DFT results

monoclinic Fe12Ir2AlSn (P2/m, monoclinic) by HSE → volume 13.4 Å³ per atom
OsGa2 (Fddd), (001) surface, 8.7 Å film by WC → work function 4.64 eV